Computed values

BiSbSeTe2 [R3m, no. 160], ultrathin sheet, 3 monolayers | r2SCAN+rVV10 (remark: doubtful) | E_vac − E_VBM: 5.05 eV
Sc2O3 (scandium oxide) [R-3c, no. 167], (0001) surface plane, thickness t = 7.2 Å | HSE06 | EA: 2.80 eV
Au-Cu-Sn compound Au2CuSn3 [P-3m1, no. 164] | RPBE (remark: doubtful: it includes the strain energy of another functional's geometry) | formation energy: -0.13 eV per atom
(100) SiGe surface [Imm2, no. 44], 3.9 Å film with H-terminated surfaces | HSE06@PBE | E_vac − E_VBM: 5.41 eV